Calculated properties

α-cristobalite SiO<sub>2</sub>(101) surface with 4.9 single silanol groups per nm², C atom (in C2H8HfInO3; bonded to 3 H and In; one of 2 alike) of the adsorbed product of the step Hf-O-H* + InMe3 → Hf-O-InMe2* + CH4 (earlier: HfCl4 binds at O-H and loses Cl as HCl, then H2O replaces the grafted group's Cl with OH, releasing HCl (three times)), at a coverage of 0.61/nm² by HSE06 ΔSCF on r2SCAN+rVV10 geometries (remark: not checked against measurements; the product may have lower forms) => E<sub>B</sub>(C 1s) − E<sub>B</sub>(C 1s, C bonded to 3 H and In in gas-phase InMe3) 0.05 eV